First-principles data

| compound | method | remark | result |
|---|---|---|---|
| t-ZrO₂(100) on top of bixbyite Dy₂O₃(110) | r2SCAN+rVV10 | - | W_sep 3.19 J m-2; shortest film–substrate distance 2.10 angstrom; interface dipole barrier 0.95 eV |
| Pm-3m NdHg(100) on I41/amd ThCl4(001) | r2SCAN+rVV10 | this method failed a lab check: work of separation | W_sep 0.97 J m-2 |
| Ta-terminated Ta₂N(0001) (ε-Fe2N structure)/Mo(110) interface | r2SCAN+rVV10 | - | W_sep 6.36 J m-2; effective work of adhesion min(W_sep, 2γ_metal) 6.36 J m-2; Young–Dupré contact angle 28 °; interfacial separation 2.25 angstrom |
| P63/mcm Ti5Si3(10-11) on P4mm PbTiO3(100) | r2SCAN+rVV10 | - | shortest film–substrate distance 1.81 angstrom; interface dipole barrier -0.08 eV |
| cubic SiGe(110) with a hexagonal NbB₂(0001) overlayer | r2SCAN+rVV10 with HSE06 band edges | this method failed a lab check: a barrier's change between two metals on one substrate | n-SBH 0.73 eV; p-SBH 0.28 eV |
| InP/In0.8125Al0.1875As0.375P0.625 on InP(001) | HSE06+SOC | - | conduction band lineup (In₀.₈₁₂₅Al₀.₁₈₇₅As₀.₃₇₅P₀.₆₂₅ measured from InP) 0.078 eV; valence band lineup (InP measured from In₀.₈₁₂₅Al₀.₁₈₇₅As₀.₃₇₅P₀.₆₂₅) -0.097 eV; calculated bandgap of InP 1.384 eV; calculated bandgap of In₀.₈₁₂₅Al₀.₁₈₇₅As₀.₃₇₅P₀.₆₂₅ 1.365 eV |
| junction between Ge₀.₂₅Si₀.₇₅ and Sn₀.₀₆₂₅Si₀.₉₃₇₅ on Si(001) | HSE06+SOC | - | conduction band lineup (Sn0.0625Si0.9375 measured from Ge0.25Si0.75) -0.099 eV; valence band lineup (Ge0.25Si0.75 measured from Sn0.0625Si0.9375) 0.009 eV; calculated bandgap of Ge0.25Si0.75 0.935 eV; calculated bandgap of Sn0.0625Si0.9375 0.846 eV |
| R32 Ni3Se2(10-11) on Imma Zn2SnO4(001) [spinel (100)] | r2SCAN+rVV10 with HSE06 band edges | this method failed a lab check: a barrier's change between two metals on one substrate | n-SBH 0.49 eV; p-SBH 2.32 eV |